Simulation summary

1. the aqueous cleavage of the Si-O bond of Si(OSiH3)(OH)2-OSiH3 (a cluster model of SiO2) by water (helped by F⁻), 3 further explicit waters, etchant at 1 mol/L, associative path: ωB97M-V/C-PCM//B3LYP-D4 (remark: this method missed its lab check) Gibbs energy of the reactant complex relative to the separated reactants (25 °C) 6.9 kJ/mol, Gibbs energy of the first transition state relative to the separated reactants (Si-O forms, 25 °C) 55.6 kJ/mol, Gibbs energy of the first intermediate relative to the separated reactants (adduct, 25 °C) 52.7 kJ/mol, Gibbs energy of the second transition state relative to the separated reactants (H transfer, 25 °C) 58.8 kJ/mol, Gibbs energy of the second intermediate relative to the separated reactants (adduct, 25 °C) 49.0 kJ/mol, Gibbs energy of the third transition state relative to the separated reactants (H transfer, 25 °C) 68.5 kJ/mol
2. the aqueous cleavage of the Ge-Si bond of Ge(SiH3)2F-SiH3 (a cluster model of SiGe) by OH⁻, 3 further explicit waters, etchant at 1 mol/L, associative path: ωB97M-V/C-PCM//B3LYP-D4 (remark: this method missed its lab check) Gibbs energy of the reactant complex relative to the separated reactants (25 °C) 15.0 kJ/mol, Gibbs energy of the first transition state relative to the separated reactants (Ge-O forms and 2 H transfers, 25 °C) 29.1 kJ/mol, Gibbs energy of the first intermediate relative to the separated reactants (adduct, 25 °C) -15.9 kJ/mol, Gibbs energy of the second transition state relative to the separated reactants (Ge-Si breaks, 25 °C) 102.4 kJ/mol, Gibbs energy of the second intermediate relative to the separated reactants (with the bond broken and a new group on the center, 25 °C) 73.3 kJ/mol, Gibbs energy of the third transition state relative to the separated reactants (H transfer, 25 °C) 83.6 kJ/mol
3. breaking of the Si-N bond by OH⁻(aq) in SiN_x modeled as the cluster Si(NH2)(OH)2-N(SiH3)2, 3 further explicit waters, etchant at 1 mol/L, associative path: ωB97M-V/SMD//B3LYP-D4 (remark: this method missed its lab check) Gibbs energy of the reactant complex relative to the separated reactants (25 °C) -4.7 kJ/mol, Gibbs energy of the first transition state relative to the separated reactants (Si-O forms and H transfer, 25 °C) 41.7 kJ/mol, Gibbs energy of the first intermediate relative to the separated reactants (adduct, 25 °C) 17.5 kJ/mol, Gibbs energy of the second transition state relative to the separated reactants (H transfer, 25 °C) 36.3 kJ/mol, Gibbs energy of the second intermediate relative to the separated reactants (adduct, 25 °C) 20.7 kJ/mol, Gibbs energy of the third intermediate relative to the separated reactants (adduct, 25 °C) -0.6 kJ/mol
4. aqueous Si–O scission in a Si(OH)3-OSiH3 cluster used to model SiO2 (H2O as the attacking species, H2PO4⁻ as the assisting anion), 3 further explicit waters, etchant at 1 mol/L, associative path: PBE0-D3(BJ)/SMD//B3LYP-D4 (remark: this method missed its lab check) Gibbs energy of the reactant complex relative to the separated reactants (25 °C) 3.6 kJ/mol, Gibbs energy of the first transition state relative to the separated reactants (Si-O forms, 25 °C) 51.8 kJ/mol, Gibbs energy of the first intermediate relative to the separated reactants (adduct, 25 °C) 41.9 kJ/mol, Gibbs energy of the second transition state relative to the separated reactants (H transfer, 25 °C) 49.7 kJ/mol, Gibbs energy of the second intermediate relative to the separated reactants (adduct, 25 °C) 47.1 kJ/mol, Gibbs energy of the third transition state relative to the separated reactants (Si-O breaks and H transfer, 25 °C) 54.5 kJ/mol
5. the aqueous cleavage of the Hf-O bond of Hf(OH)3-OAl(OH)2(H2O) (a cluster model of doped or mixed HfO2) by acid hydrolysis with H3O⁺, 3 further explicit waters, etchant at 1 mol/L, hydrolysis: r2SCAN-D4/SMD//B3LYP-D4 (remark: this method missed its lab check; includes the metal's uptake of water; the metal may hold too few waters; forms with a further bridge, which can be much lower, were left out) Gibbs energy of the reactant complex relative to the separated reactants (25 °C) -89.6 kJ/mol, Gibbs energy of the transition state relative to the separated reactants (Hf-O breaks, 25 °C) -46.9 kJ/mol, Gibbs energy of the product complex relative to the separated reactants (25 °C) -76.2 kJ/mol
6. breaking of the Si-N bond by HF2⁻(aq) in SiN_x modeled as the cluster Si(OH)2F-NHSiH3, 3 further explicit waters, etchant at 1 mol/L, associative path: ωB97M-V/C-PCM//B3LYP-D4 (remark: this method missed its lab check) Gibbs energy of the reactant complex relative to the separated reactants (25 °C) 8.5 kJ/mol, Gibbs energy of the first transition state relative to the separated reactants (Si-F forms and H transfer, 25 °C) 37.3 kJ/mol, Gibbs energy of the first intermediate relative to the separated reactants (adduct, 25 °C) 4.8 kJ/mol, Gibbs energy of the second transition state relative to the separated reactants (2 H transfers, 25 °C) 31.1 kJ/mol, Gibbs energy of the second intermediate relative to the separated reactants (adduct, 25 °C) 0.1 kJ/mol, Gibbs energy of the third transition state relative to the separated reactants (Si-N breaks, 25 °C) -1.3 kJ/mol
7. water attack on cluster-modeled Ta2O5 (TaO(OH)2-OTaO(OH)2) with Ta-O bond rupture in aqueous solution, 3 further explicit waters, in pure water, hydrolysis: PBE0-D3(BJ)/SMD//B3LYP-D4 (remark: this method missed its lab check; includes the metal's uptake of water; the metal may hold too few waters; forms with a further bridge, which can be much lower, were left out) Gibbs energy of the reactant complex relative to the separated reactants (25 °C) -52.8 kJ/mol, Gibbs energy of the transition state relative to the separated reactants (Ta-O breaks, 25 °C) 4.3 kJ/mol, Gibbs energy of the product complex relative to the separated reactants (25 °C) -33.8 kJ/mol
8. the aqueous cleavage of the Si-N bond of Si(OH)3-NHSiF3 (a cluster model of silicon nitride) by water, 3 further explicit waters, in pure water, associative path: ωB97M-V/SMD//B3LYP-D4 (remark: this method missed its lab check) Gibbs energy of the reactant complex relative to the separated reactants (25 °C) 9.3 kJ/mol, Gibbs energy of the intermediate relative to the separated reactants (adduct, 25 °C) 81.5 kJ/mol, Gibbs energy of the second transition state relative to the separated reactants (Si-N breaks and H transfer, 25 °C) 86.7 kJ/mol, Gibbs energy of the product complex relative to the separated reactants (25 °C) -14.1 kJ/mol
9. rupture of the silicon–carbon bond of the low-k organosilicate model compound SiF3-CH3 by the OH⁻ anion in an aqueous medium, 6 further explicit waters, etchant at 1 mol/L, associative path: ωB97M-V/SMD//B3LYP-D4 (remark: this method missed its lab check) Gibbs energy of the reactant complex relative to the separated reactants (25 °C) 28.1 kJ/mol, Gibbs energy of the first transition state relative to the separated reactants (Si-O forms and H transfer, 25 °C) 36.8 kJ/mol, Gibbs energy of the intermediate relative to the separated reactants (adduct, 25 °C) -48.9 kJ/mol, Gibbs energy of the second transition state relative to the separated reactants (Si-O forms, Si-C breaks and H transfer, 25 °C) 90.0 kJ/mol, Gibbs energy of the product complex relative to the separated reactants (25 °C) -150.4 kJ/mol
10. the aqueous cleavage of the Si-N bond of Si(OH)3-N(CH3)2 (a cluster model of SiCN) by OH⁻, 3 further explicit waters, etchant at 1 mol/L, associative path: PBE0-D3(BJ)/SMD//B3LYP-D4 (remark: this method missed its lab check) Gibbs energy of the reactant complex relative to the separated reactants (25 °C) -8.5 kJ/mol, Gibbs energy of the first transition state relative to the separated reactants (Si-O forms and 2 H transfers, 25 °C) 45.8 kJ/mol, Gibbs energy of the intermediate relative to the separated reactants (adduct, 25 °C) -11.5 kJ/mol, Gibbs energy of the second transition state relative to the separated reactants (Si-N breaks, 25 °C) -9.0 kJ/mol, Gibbs energy of the product complex relative to the separated reactants (25 °C) -59.8 kJ/mol
11. oxidation of the Ga–As bond in the GaAs cluster model Ga(OH)2(H2O)-AsH2 by Cl2 in aqueous solution, 3 further explicit waters, etchant at 1 mol/L: ωB97M-V/SMD//B3LYP-D4 (remark: this method missed its lab check; includes the metal's uptake of water; the metal may hold too few waters) Gibbs energy of the reactant complex relative to the separated reactants (25 °C) 9.3 kJ/mol, Gibbs energy of the product complex relative to the separated reactants (25 °C) -302.2 kJ/mol
12. cleavage of the Si–Si bond in the Si cluster model SiH2(OH)-Si(OH)3 by aqueous HF2⁻, 3 further explicit waters, etchant at 1 mol/L, associative path: DLPNO-CCSD(T)/CBS//B3LYP-D4 plus ωB97M-V/SMD solvation (remark: this method missed its lab check) Gibbs energy of the reactant complex relative to the separated reactants (25 °C) 5.0 kJ/mol, Gibbs energy of the first transition state relative to the separated reactants (Si-F forms and H transfer, 25 °C) 62.0 kJ/mol, Gibbs energy of the first intermediate relative to the separated reactants (adduct, 25 °C) 5.4 kJ/mol, Gibbs energy of the second transition state relative to the separated reactants (Si-F forms, 25 °C) 84.3 kJ/mol, Gibbs energy of the second intermediate relative to the separated reactants (adduct, 25 °C) 51.2 kJ/mol, Gibbs energy of the third transition state relative to the separated reactants (Si-Si breaks, 25 °C) 89.7 kJ/mol
13. aqueous cleavage of the Si-Ge bond of Si(OSiH3)3-GeH3 (a cluster model of SiGe under its native oxide) by F⁻, 3 further explicit waters, etchant at 1 mol/L, associative path: ωB97M-V/SMD//B3LYP-D4 (remark: this method missed its lab check) Gibbs energy of the reactant complex relative to the separated reactants (25 °C) 42.7 kJ/mol, Gibbs energy of the first intermediate relative to the separated reactants (adduct, 25 °C) 24.6 kJ/mol, Gibbs energy of the second transition state relative to the separated reactants (Si-Ge breaks, 25 °C) 41.9 kJ/mol, Gibbs energy of the second intermediate relative to the separated reactants (with the bond broken and a new group on the center, 25 °C) 18.4 kJ/mol, Gibbs energy of the third transition state relative to the separated reactants (Si-O forms, 25 °C) 35.3 kJ/mol, Gibbs energy of the third intermediate relative to the separated reactants (with the bond broken and a new group on the center, 25 °C) 34.5 kJ/mol
14. the aqueous cleavage of the Si-N bond of Si(NH2)2F-NHSiH3 (a cluster model of silicon nitride) by HF, no further explicit waters, etchant at 1 mol/L, associative path: PBE0-D3(BJ)/SMD//B3LYP-D4 (remark: this method missed its lab check) Gibbs energy of the reactant complex relative to the separated reactants (25 °C) -15.2 kJ/mol, Gibbs energy of the first transition state relative to the separated reactants (Si-F forms and H transfer, 25 °C) 47.7 kJ/mol, Gibbs energy of the intermediate relative to the separated reactants (adduct, 25 °C) -38.1 kJ/mol, Gibbs energy of the second transition state relative to the separated reactants (Si-N breaks, 25 °C) -36.3 kJ/mol, Gibbs energy of the product complex relative to the separated reactants (25 °C) -48.2 kJ/mol
15. the aqueous oxidation of the Ge-Si bond of Ge(OSiH3)2(SiH3)-SiH3 (a cluster model of SiGe under its native oxide) by HO2⁻, 3 further explicit waters, etchant at 1 mol/L, multistep oxidation: PBE0-D3(BJ)/SMD//B3LYP-D4 (remark: this method missed its lab check) Gibbs energy of the reactant complex relative to the separated reactants (25 °C) 20.8 kJ/mol, Gibbs energy of the first transition state relative to the separated reactants (Si-O forms, 25 °C) 28.0 kJ/mol, Gibbs energy of the first intermediate relative to the separated reactants (with the bond whole, 25 °C) -12.2 kJ/mol, Gibbs energy of the second intermediate relative to the separated reactants (with the bond broken and nothing in its place, 25 °C) -17.7 kJ/mol, Gibbs energy of the third transition state relative to the separated reactants (Ge-O forms, O-O breaks and H transfer, 25 °C) 9.5 kJ/mol, Gibbs energy of the product complex relative to the separated reactants (25 °C) -437.1 kJ/mol
16. aqueous reaction in which the HO2⁻ anion oxidizes the silicon–germanium bond of the SiGe model cluster SiH2F-GeH3, 3 further explicit waters, etchant at 1 mol/L, multistep oxidation: ωB97M-V/SMD//B3LYP-D4 (remark: this method missed its lab check) Gibbs energy of the reactant complex relative to the separated reactants (25 °C) 23.0 kJ/mol, Gibbs energy of the intermediate relative to the separated reactants (adduct, 25 °C) -38.5 kJ/mol, Gibbs energy of the second transition state relative to the separated reactants (Ge-O forms, Si-Ge breaks and O-O breaks, 25 °C) -2.2 kJ/mol, Gibbs energy of the product complex relative to the separated reactants (25 °C) -476.0 kJ/mol